Computed values

A Zn atom (bonded to 4 O; 3.95 Å from the defect) at an O vacancy holding one H (charge +1; as H on metal; the missing O was bonded to 2 In, 1 Ga and 1 Zn; nearest metals Zn at 2.1 Å, Ga at 2.2 Å, In at 2.6 Å, In at 2.7 Å and Ga at 3.3 Å) in a-InGaZnO4 (low density, 4.75 g/cc) was studied in HSE06 on r2SCAN geometries (remark: such values missed their lab check; a learned potential made the glass), where its ⁶⁷Zn quadrupole coupling C_Q (eQV_zz/h) equals 32.1 MHz.